According to HSE06 hybrid DFT, the F_O-Zr_Y associate in cubic Y₂O₃ in Ia-3, #206 (most favourable atomic arrangement for each defect charge) (remark: the supercell may bias an open shell's anisotropy; not checked against measurements) has a minimum dE_f/dε over defect orientations for biaxial tensile strain in the (001) plane, q = +1, EF at the VBM of 4 meV/%, a largest (most positive) strain derivative of the formation energy among defect orientations, (001) biaxial tension, charge state +1, Fermi level at the valence band maximum of 33 meV/%, a dE_f/dε for uniaxial stress ∥ [110] (ε > 0 in tension, q = +1, EF = E_VBM, min. over orientations) of -18 meV/% and a maximum strain derivative of the defect formation energy over orientations, uniaxial tension along [110], charge state +1, Fermi level at the VBM of 45 meV/%. At the HSE06 hybrid DFT level, the Ti_Zr-V_O associate in m-ZrO₂ (most favourable atomic arrangement for each defect charge) (remark: the supercell may bias an open shell's anisotropy; not checked against measurements) shows a slope of the defect formation energy versus biaxial strain in the (001) plane (tensile positive) for charge state 0 of 43 meV/% and a strain coefficient of the formation energy for uniaxial stress along [100], tension positive, charge state q = 0 of 8 meV/%. At the DD-r2SCAN level, the Lu_Hf-Cuᵢ associate in monoclinic HfO₂ (most favourable atomic arrangement for each defect charge) (remark: the supercell may bias an open shell's anisotropy; not checked against measurements) shows a dE_f/dε_∥ ((001) biaxial strain, tension positive, charge state +1, EF = E_VBM) of -212 meV/% and a strain sensitivity of the charged-state formation energy at the VBM, q = +1, uniaxial tensile stress along [100], signed per unit tensile strain of -101 meV/%. According to HSEsol, the La_Hf-Ti_Hf associate in hafnon (HfSiO₄) (most favourable atomic arrangement for each defect charge) (remark: the supercell may bias an open shell's anisotropy; not checked against measurements) has a slope of the defect formation energy versus biaxial strain in the (001) plane (tensile positive) for charge state 0 of -176 meV/%, a strain derivative of the defect formation energy for uniaxial stress along [100] (tensile strain positive), charge state 0, minimum over defect orientations of -109 meV/% and a rate of change of the formation energy with uniaxial-stress tensile strain along [100], q = 0, highest value over orientations of -57 meV/%.